Computed values

Ti-doped polar orthorhombic Hf0.5Zr0.5O2 (Pca2₁) with Ti on 12.5% of cation sites, (001) film with εxx = εyy = -2% in the film plane, one Hf14Zr14Ti4O64 SQS supercell, homogeneous reversal via space group Pbcm, O atoms traversing the cation planes by LDA (remark: the same calculation in r2SCAN+rVV10 missed its lab check; real films switch at far lower fields) => intrinsic coercive field from the maximum slope of the switching path, forward 15.0 MV/cm, intrinsic coercive field from the maximum slope of the switching path, backward 14.9 MV/cm
Sc,Mo-codoped polar orthorhombic ZrO2 (Pca2₁) with 6.25% Sc and 3.12% Mo on the cation sites, cell relaxed to zero stress, single Zr29Sc2MoO64 SQS, all units switched together through Pbcm, oxygen penetrating the cation planes by LDA (remark: the same calculation in r2SCAN+rVV10 missed its lab check; real films switch at far lower fields) => intrinsic coercive field from the maximum slope of the switching path, forward 14.5 MV/cm, intrinsic coercive field from the maximum slope of the switching path, backward 14.5 MV/cm
wurtzite AlN co-doped with Ca (8.33% of cation sites) and Ti (8.33% of cation sites), (0001) epitaxial film, biaxial strain of 0%, alloy modelled by one Al40Ca4Ti4N48 SQS, spatially uniform P reversal passing through hexagonal BN-like layers by r2SCAN+rVV10 (remark: this method missed its lab check; real films switch at far lower fields) => intrinsic coercive field from the maximum slope of the switching path, forward 32.7 MV/cm, intrinsic coercive field from the maximum slope of the switching path, backward 31.4 MV/cm
Hf0.5Zr0.5O2 (polar orthorhombic Pca2₁) doped with Sr on 3.12% of the cation sublattice and charge-balanced by vacancies on 1.56% of O sites, biaxially strained (-3%) (001) film, single Zr16Hf15SrO63 SQS, coherent polarization reversal by exchange of the polar and nonpolar spacer layers by r²SCAN (remark: the same calculation in r2SCAN+rVV10 missed its lab check; real films switch at far lower fields) => intrinsic coercive field from the maximum slope of the switching path, forward 12.5 MV/cm, intrinsic coercive field from the maximum slope of the switching path, backward 10.3 MV/cm